* 4H-silicon carbide, Ga_C defect, 4H structure, hexagonal C lattice site, charge-neutral, spin moment 1 μ_B, orientation-averaged: HSE06 (partly with r2SCAN force constants) + T-matrix and Boltzmann transport (remark: the same calculation in r2SCAN missed its lab check; leaves out scattering by the defect's spin or reorientation; rough, as its electronic state depends on the k-points) defect concentration for a 10% reduction in lattice thermal conductivity at 300 K 8e+17 per cm³, defect concentration for a 50% reduction in lattice thermal conductivity at 300 K 1.8e+19 per cm³
* C (Fd-3m), Ca on C's site, charge +2, 2 unpaired electrons, no free-carrier scattering: r2SCAN + T-matrix and Boltzmann transport (remark: this method missed its lab check on dopants that give free carriers; leaves out scattering by the defect's spin or reorientation; may not be converged in the phonon mesh; rough, as its spin state depends on the k-points) defect concentration for a 10% reduction in lattice thermal conductivity at 300 K 1.3e+18 per cm³, defect concentration for a 50% reduction in lattice thermal conductivity at 300 K 1.8e+19 per cm³
* zinc-blende InP (F-43m), interstitial C, neutral, 2 unpaired electrons: PBEsol (partly with r2SCAN force constants) + T-matrix and Boltzmann transport (remark: the same calculation in r2SCAN missed its lab check; leaves out scattering by the defect's spin or reorientation) defect concentration for a 10% reduction in lattice thermal conductivity at 300 K 1.7e+18 per cm³, defect concentration for a 50% reduction in lattice thermal conductivity at 300 K 3.9e+19 per cm³
* wurtzite zinc oxide (No. 186), B_O defect, B relaxed into a vacancy–B_i-like complex with q = +3, phonon–electron scattering omitted, directional avg.: HSE06 (partly with r2SCAN force constants) + T-matrix and Boltzmann transport (remark: the same calculation in r2SCAN missed its lab check on dopants that give free carriers; the defect's scattering is probably a little low; from a small supercell, whose images affect the defect strongly; the force constants are rough) defect concentration for a 10% reduction in lattice thermal conductivity at 300 K 2.9e+18 per cm³, defect concentration for a 50% reduction in lattice thermal conductivity at 300 K 4.7e+19 per cm³
* zinc-blende InAs (F-43m), interstitial Zn, charge +2, no free-carrier scattering: PBEsol (partly with r2SCAN force constants) + T-matrix and Boltzmann transport (remark: the same calculation in r2SCAN missed its lab check on dopants that give free carriers; the defect's scattering is probably a little low; the host's gap nearly or wholly closes in this functional) defect concentration for a 10% reduction in lattice thermal conductivity at 300 K 1e+19 per cm³, defect concentration for a 50% reduction in lattice thermal conductivity at 300 K 2e+20 per cm³